First-principles data

With DFT (PBEsol), we obtain for Pd12ZrGe2Si3 (P-6) (remark: doubtful: it includes the strain energy of another functional's geometry) an energy relative to the composition-weighted average of Pd4GeSi and Pd4ZrSi in their P-6 forms of 2.219 meV per atom.

With DFT (PBE), we obtain for Pd12Zr2GeSi3 (P-6, no. 174) (remark: doubtful: the cell and its end members may not have kept one structure) an energy relative to the composition-weighted average of Pd4GeSi and Pd4ZrSi in their P-6 forms of -2.916 meV per atom.